formula, symmetry, method, frequency of the lowest Γ-point optical mode (negative values denote imaginary frequencies) [1/cm]
CdHgCa2S4, P3m1, r²SCAN, 16.05